Calculated properties

Ba2YAg3Bi4 in P-4m2 was studied in r2SCAN+rVV10, where its volume-normalized absorption cross section of a small nanosphere in water (400–700 nm) equals 14 μm²/μm³ and its volume-normalized absorption cross section of a small nanosphere in water (700–1350 nm) equals 9.8 μm²/μm³.
Within r²SCAN, CaCo2NSi2 in I4/mmm is found to have a volume-normalized absorption cross section of a small nanosphere in water (400–700 nm) of 17 μm²/μm³ and a volume-normalized absorption cross section of a small nanosphere in water (700–1350 nm) of 8.6 μm²/μm³.
Within r2SCAN+rVV10, Y2BiSb (yttrium bismuth antimonide) in I41/amd is found to have a volume-normalized absorption cross section of a small nanosphere in water (400–700 nm) of 12 μm²/μm³ and a volume-normalized absorption cross section of a small nanosphere in water (700–1350 nm) of 4.2 μm²/μm³.
In3Se (indium selenide) in Cmmm was studied in r2SCAN+rVV10, where its volume-normalized absorption cross section of a small nanosphere in water (400–700 nm) equals 13 μm²/μm³ and its volume-normalized absorption cross section of a small nanosphere in water (700–1350 nm) equals 5.4 μm²/μm³.
N3SiY4 in P63/mmc was studied in r²SCAN, where its volume-normalized absorption cross section of a small nanosphere in water (400–700 nm) equals 26 μm²/μm³ and its volume-normalized absorption cross section of a small nanosphere in water (700–1350 nm) equals 8.9 μm²/μm³.
CaYPt2Ga4 intermetallic in Amm2 was studied in r²SCAN, where its volume-normalized absorption cross section of a small nanosphere in water (400–700 nm) equals 18 μm²/μm³ and its volume-normalized absorption cross section of a small nanosphere in water (700–1350 nm) equals 6.5 μm²/μm³.
Within r²SCAN, Y2Mn5B4 (yttrium manganese boride) in Fmmm is found to have a volume-normalized absorption cross section of a small nanosphere in water (400–700 nm) of 15 μm²/μm³ and a volume-normalized absorption cross section of a small nanosphere in water (700–1350 nm) of 5.6 μm²/μm³.
ZrCoZnAl intermetallic in F-43m was studied in r²SCAN, where its volume-normalized absorption cross section of a small nanosphere in water (400–700 nm) equals 11 μm²/μm³ and its volume-normalized absorption cross section of a small nanosphere in water (700–1350 nm) equals 3.3 μm²/μm³.
Within r²SCAN, Ta4AlGe in P4/mcc is found to have a volume-normalized absorption cross section of a small nanosphere in water (400–700 nm) of 12 μm²/μm³ and a volume-normalized absorption cross section of a small nanosphere in water (700–1350 nm) of 4.9 μm²/μm³.
Within r²SCAN, Mg2Pd2Bi intermetallic in P4/mbm is found to have a volume-normalized absorption cross section of a small nanosphere in water (400–700 nm) of 19 μm²/μm³ and a volume-normalized absorption cross section of a small nanosphere in water (700–1350 nm) of 3.1 μm²/μm³.
CaPdZn2Si (calcium palladium zinc silicide) in Imm2 was studied in r²SCAN, where its volume-normalized absorption cross section of a small nanosphere in water (400–700 nm) equals 28 μm²/μm³ and its volume-normalized absorption cross section of a small nanosphere in water (700–1350 nm) equals 5.4 μm²/μm³.
KRuP (potassium ruthenium phosphide) in P4/nmm was studied in r2SCAN+rVV10, where its volume-normalized absorption cross section of a small nanosphere in water (400–700 nm) equals 19 μm²/μm³ and its volume-normalized absorption cross section of a small nanosphere in water (700–1350 nm) equals 11 μm²/μm³.